First-principles data

Ba2LaBiO6 (No. 12) (uniaxial ε_[010] = -4.5%, ε_⊥ = 0) was studied in HSE06 hybrid DFT, where its lowest optical phonon at the zone centre (negative if imaginary) equals 31.21 cm⁻¹.
Within MS2, Y2AuPd (No. 225) (lattice parameters set to Y2RhPd values) is found to have a density of states within about 0.2 eV of the Fermi level of 0.655 states/eV per atom and a mean Fermi velocity of 5.755 10⁵ m/s.
PtCu (No. 51) was studied in SevenNet-l3i5 (machine-learned potential), where its formation energy equals -0.1 eV per atom.
Hf4Nb4ZnIn (No. 65) was studied in AM05 (remark: doubtful: it includes the strain energy of another functional's geometry), where its energy of mixing from Hf2Nb2In and Hf2Nb2Zn in the I4/mmm structure equals 10.24 meV/atom.